Simulation summary

Q: What does r²SCAN+rVV10 give for C28H32ClCuN8S4 [I-4]?
A: The number of 2p electrons per nitrogen atom in filled states is 3.7, the centre of gravity of the occupied N 2p states with respect to the top of the valence band is -6.75 eV, the number of 1s electrons per hydrogen atom in filled states is 0.6, the centre of gravity of the occupied H 1s states with respect to the top of the valence band is -7.30 eV, the number of 3d electrons per copper atom in filled states is 9.8 and the centre of gravity of the occupied Cu 3d states with respect to the top of the valence band is -1.20 eV.

Task: estimate the r2SCAN result for hexagonal LiAu6In [P-6m2].
Answer: number of 5d electrons per gold atom in filled states 9.7, Au 5d-band center vs. EF (occupied states) -4.54 eV, number of 5s electrons per indium atom in filled states 1.3, In 5s-band center vs. EF (occupied states) -6.64 eV, number of 5p electrons per indium atom in filled states 2.6 and In 5p-band center vs. EF (occupied states) -4.27 eV

Q: What does r2SCAN give for monoclinic Ca3Au3Ga [C2/m]?
A: The number of 5d electrons per gold atom in filled states is 9.8, the Au 5d-band center vs. EF (occupied states) is -4.88 eV, the number of 4s electrons per gallium atom in filled states is 1.6, the Ga 4s-band center vs. EF (occupied states) is -6.19 eV, the number of 4p electrons per gallium atom in filled states is 2.8 and the Ga 4p-band center vs. EF (occupied states) is -2.71 eV.

Task: estimate the r2SCAN result for rhombohedral YSc2Zn9 [R-3m].
Answer: number of 4d electrons per yttrium atom in filled states 2.8, Y 4d-band center vs. EF (occupied states) -2.21 eV, number of 3d electrons per scandium atom in filled states 2.2, Sc 3d-band center vs. EF (occupied states) -1.47 eV, number of 3d electrons per zinc atom in filled states 10 and Zn 3d-band center vs. EF (occupied states) -7.58 eV

Q: What does r²SCAN+rVV10 give for monoclinic Ba2Au2Bi3 [C2/m]?
A: The number of 6p electrons per bismuth atom in filled states is 3.7 and the Bi 6p-band center vs. EF (occupied states) is -2.57 eV.

Task: estimate the r²SCAN+rVV10 result for monoclinic CoTa2S6 [C2/m].
Answer: number of 3d electrons per cobalt atom in filled states 7.7, centre of gravity of the occupied Co 3d states with respect to the top of the valence band -1.87 eV, number of 5d electrons per tantalum atom in filled states 3.6, number of 3p electrons per sulfur atom in filled states 4.4 and centre of gravity of the occupied S 3p states with respect to the top of the valence band -3.26 eV

Q: What does r2SCAN give for rhombohedral GaCrV3Se8 [R3m]?
A: The number of 4s electrons per gallium atom in filled states is 1.1, the centre of gravity of the occupied Ga 4s states with respect to the top of the valence band is -7.75 eV, the number of 4p electrons per gallium atom in filled states is 1.7, the number of 3d electrons per chromium atom in filled states is 4.8, the centre of gravity of the occupied Cr 3d states with respect to the top of the valence band is -2.21 eV and the number of 3d electrons per vanadium atom in filled states is 3.7.

Task: estimate the r2SCAN result for La3Mg2Pd2Si4 [Immm].
Answer: number of 5d electrons per lanthanum atom in filled states 2.1, La 5d-band center vs. EF (occupied states) -2.39 eV, number of 4f electrons per lanthanum atom in filled states 0.2, La 4f-band center vs. EF (occupied states) -1.64 eV, number of 4d electrons per palladium atom in filled states 9.2 and Pd 4d-band center vs. EF (occupied states) -3.51 eV